Calculated properties

Ca$_{4}$GeP (No. 123)
functional: LDA
density of states within about 0.4 eV of the Fermi level: 0.391 states/eV per atom

Y2Zr2PbSb (Imma)
functional: GGA-PBEsol
density of states within about 0.4 eV of the Fermi level: 0.839 states/eV per atom
highest zone-centre vibration of the computed cell: 221.9 cm⁻¹